Computed values

| Formula | Case | Functional | Remark | Result |
|---|---|---|---|---|
| a-Ga-Zn-O (cation ratio Ga:Zn = 5:1) | Ga atom (bonded to 4 O; 2.98 Å from the defect) at an O vacancy (charge 0; the missing O was bonded to 3 Ga; nearest metals Ga at 1.3 Å, Ga at 1.4 Å, Ga at 3.0 Å, Ga at 3.2 Å and Ga at 3.5 Å) | r²SCAN | such values missed their lab check; a learned potential made the glass; includes a lasting rearrangement of the glass | quadrupole coupling C_Q of ⁷¹Ga 15.9 MHz; field-gradient asymmetry η 0.54 |
| amorphous oxide with a metal composition of In:Ga:Zn = 1:4:1 | Ga atom (bonded to 4 O; 2.60 Å from the defect) at interstitial H (charge +1; as a hydroxyl; nearest metals Ga at 2.3 Å, In at 2.5 Å, In at 2.5 Å, Ga at 2.6 Å and Ga at 2.8 Å) | HSE06 on r2SCAN geometries | such values missed their lab check; a learned potential made the glass | quadrupole coupling C_Q of ⁷¹Ga -8.8 MHz |
| amorphous oxide with a metal composition of In:Ga:Zn = 2:3:1 | Ga atom (bonded to 4 O; 2.56 Å from the defect) at an O vacancy holding two H (charge 0; as two H on metals; the missing O was bonded to 2 In and 2 Ga; nearest metals Ga at 2.2 Å, In at 2.3 Å, In at 2.4 Å, Ga at 2.5 Å and In at 3.4 Å) | LAK on r2SCAN geometries | such values missed their lab check; a learned potential made the glass | quadrupole coupling C_Q of ⁷¹Ga -34.9 MHz |
| a-Ga-Zn-O (cation ratio Ga:Zn = 1:2) | Ga atom (bonded to 4 O; 3.93 Å from the defect) at an O vacancy holding two H (charge 0; as two H on metals; the missing O was bonded to 4 Zn; nearest metals Zn at 1.6 Å, Zn at 1.8 Å, Zn at 2.3 Å, Zn at 2.6 Å and Zn at 3.4 Å) | r²SCAN | such values missed their lab check; a learned potential made the glass | quadrupole coupling C_Q of ⁷¹Ga 11.9 MHz; field-gradient asymmetry η 0.83 |
| a-In-Ga-O (cation ratio In:Ga = 1:1) | Ga atom (bonded to 4 O; to 5 O without the defect; 2.65 Å from the defect) at an O vacancy with one H 3.2 Å away (charge -1; as H on metal; the missing O was bonded to 3 In and 1 Ga; the metals nearest to the vacant site are Ga at 1.7 Å, In at 1.8 Å, In at 2.5 Å, Ga at 3.6 Å and Ga at 3.7 Å) | LAK on r2SCAN geometries | such values missed their lab check; a learned potential made the glass; metals trap two of the electrons, and in HSE06 such forms are almost never as stable as charge +1 | quadrupole coupling C_Q of ⁷¹Ga 26.7 MHz |
| amorphous oxide with a metal composition of In:Ga:Zn = 3:2:1 | Ga atom (neighbours O at 1.79, 1.80, 1.83 and 1.95 Å; nearest metal In at 3.02 Å; 2.36 Å from the defect) at interstitial H (charge +1; as a hydroxyl; nearest metals Ga at 2.4 Å, In at 2.5 Å, In at 2.8 Å, In at 2.9 Å and In at 3.0 Å) | r²SCAN | such values missed their lab check; a learned potential made the glass | quadrupole coupling C_Q of ⁷¹Ga 26.9 MHz; field-gradient asymmetry η 0.52 |
| Ga2O3 in the amorphous phase | Ga atom (bonded to 4 O; to 5 O without the defect; 1.98 Å from the defect) at an O vacancy (charge +2; the missing O was bonded to 4 Ga; nearest metals Ga at 2.0 Å, Ga at 2.1 Å, Ga at 2.5 Å, Ga at 2.7 Å and Ga at 3.1 Å) | r²SCAN | such values missed their lab check; a learned potential made the glass | quadrupole coupling C_Q of ⁷¹Ga -22.7 MHz; field-gradient asymmetry η 0.84 |
| amorphous Ga-Zn oxide (Ga:Zn = 2:1) | Ga atom (with a share of the trapped electrons; neighbours O at 1.84, 1.86 and 2.03 Å; nearest metal Ga at 2.37 Å; 1.58 Å from the defect) at an O vacancy (charge 0; the missing O was bonded to 3 Ga; nearest metals Ga at 1.6 Å, Ga at 1.7 Å, Zn at 3.4 Å, Zn at 3.4 Å and Ga at 3.5 Å) | LAK on r2SCAN geometries | such values missed their lab check; a learned potential made the glass; includes a lasting rearrangement of the glass | quadrupole coupling C_Q of ⁷¹Ga 31.8 MHz; field-gradient asymmetry η 0.81 |
| a-In-Ga-O (cation ratio In:Ga = 1:5) | Ga atom (bonded to 4 O; 3.02 Å from the defect) at an O vacancy (charge 0; the missing O was bonded to 1 In and 2 Ga; nearest metals In at 1.8 Å, Ga at 1.8 Å, Ga at 3.0 Å, Ga at 3.1 Å and Ga at 3.5 Å) | HSE06 on r2SCAN geometries | such values missed their lab check; a learned potential made the glass | quadrupole coupling C_Q of ⁷¹Ga 26.0 MHz |
| a-Ga-Zn-O (cation ratio Ga:Zn = 1:1) | Ga atom (bonded to 4 O at 1.79 to 1.88 Å), melt-quench model no. 4, without defects | HSE06 on r2SCAN geometries | such values missed their lab check; a learned potential made the glass | quadrupole coupling C_Q of ⁷¹Ga 15.5 MHz |
| low-density a-InGaZnO4 (ρ = 5.53 g/cm³) | Ga atom (bonded to 4 O; to 5 O without the defect; 2.07 Å from the defect) at an O vacancy with one H 4.3 Å away (charge +1; as H on metal; the missing O was bonded to 3 Ga and 1 Zn; the metals nearest to the vacant site are Ga at 2.1 Å, Zn at 2.2 Å, Ga at 2.4 Å, Ga at 2.5 Å and Ga at 3.1 Å) | HSE06 on r2SCAN geometries | such values missed their lab check; a learned potential made the glass; the structure isn't a minimum in HSE06 | quadrupole coupling C_Q of ⁷¹Ga -11.8 MHz |
| amorphous In-Ga oxide (In:Ga = 1:2) | Ga atom (bonded to 5 O at 1.84 to 2.10 Å), defect-free, quenched sample 4 | r²SCAN | such values missed their lab check; a learned potential made the glass | quadrupole coupling C_Q of ⁷¹Ga 16.9 MHz; field-gradient asymmetry η 0.64 |
| a-In-Ga-O (cation ratio In:Ga = 3:1) | Ga atom (bonded to 5 O at 1.88 to 2.03 Å), melt-quench model no. 7, without defects | r²SCAN | such values missed their lab check; a learned potential made the glass | quadrupole coupling C_Q of ⁷¹Ga -20.4 MHz; field-gradient asymmetry η 0.54 |
| amorphous oxide with a metal composition of In:Ga:Zn = 1:2:1 | Ga atom (bonded to 5 O; 2.56 Å from the defect) at interstitial H (charge +1; as a hydroxyl; nearest metals Zn at 2.3 Å, In at 2.4 Å, Ga at 2.6 Å, In at 2.6 Å and Ga at 2.8 Å) | LAK on r2SCAN geometries | such values missed their lab check; a learned potential made the glass | quadrupole coupling C_Q of ⁷¹Ga -27.7 MHz |
| amorphous oxide with a metal composition of In:Ga:Zn = 1:3:6 | Ga atom (bonded to 4 O; 3.61 Å from the defect) at interstitial H (charge +1; as a hydroxyl; nearest metals Ga at 2.5 Å, Zn at 2.6 Å, In at 3.0 Å, Zn at 3.0 Å and Zn at 3.1 Å) | LAK on r2SCAN geometries | such values missed their lab check; a learned potential made the glass | quadrupole coupling C_Q of ⁷¹Ga 18.1 MHz |
| amorphous In-Ga-Zn oxide (In:Ga:Zn = 4:1:1) | Ga atom (bonded to 5 O at 1.88 to 1.99 Å), defect-free, quenched sample 5 | r²SCAN | such values missed their lab check; a learned potential made the glass | quadrupole coupling C_Q of ⁷¹Ga 21.8 MHz; field-gradient asymmetry η 0.28 |
| amorphous In-Ga-Zn oxide (In:Ga:Zn = 1:3:2) | Ga atom (bonded to 4 O at 1.82 to 1.90 Å), defect-free, quenched sample 6 | HSE06 on r2SCAN geometries | such values missed their lab check; a learned potential made the glass | quadrupole coupling C_Q of ⁷¹Ga 16.0 MHz |
| amorphous oxide with a metal composition of In:Ga:Zn = 1:1:2 | Ga atom (bonded to 4 O; 3.16 Å from the defect) at an O vacancy holding one H (charge +1; as H on metal; the missing O was bonded to 1 In and 2 Zn; nearest metals Zn at 1.9 Å, Zn at 1.9 Å, In at 2.8 Å, Ga at 3.2 Å and Ga at 3.4 Å) | LAK on r2SCAN geometries | such values missed their lab check; a learned potential made the glass | quadrupole coupling C_Q of ⁷¹Ga 30.8 MHz |